Simulation summary

Within GGA-PBE, GaNb4Te4Se4 [F-43m] is found to have an average volume per atom of 26 A^3/atom.

Within r²SCAN, ThMnSi3 [I4mm] is found to have a ρ of 7.17 g cm⁻³, a decomposition energy (negative if stable) of 60 meV per atom, a cohesion energy of 5.08 eV per atom and a density of states at the Fermi level of 0.35 per eV per atom.